DFT results

Crystal & Space group & Functional & Index of refraction n at a wavelength of 589 nm accounting for electron-hole attraction & experiment \\
\hline
Zn3SnSi2O9 & C2 & HSE06+BSE & 1.803 & - \\
Sb2ScAlO6 & R3m & HSE06+BSE & 2.336 & - \\
TaNbSbO$_{7}$F & Amm2 & HSE06+BSE & 2.280 & - \\
barium zirconium oxide (BaZrO$_{3}$) & I4/mcm & HSE06+BSE & 2.238 & - \\
Sn$_{3}$Si$_{3}$N$_{8}$ & Pm & HSE06+BSE & 2.270 & - \\
barium radium fluoride (BaRa$_{3}$F$_{8}$) & Pm$\bar{3}$m & HSE06+BSE & 1.605 & - \\
cubic aluminium nitride & F$\bar{4}$3m & HSE06+BSE & 2.209 & AlN (phase not stated): refractive index = 2.2 (visible light) \\
α-lithium metagallate & - & G0W0+BSE & 1.941 & LiGaO2 (Pna21): refractive index = 1.7604 (single crystal, at 660 nm, greatest principal value) \\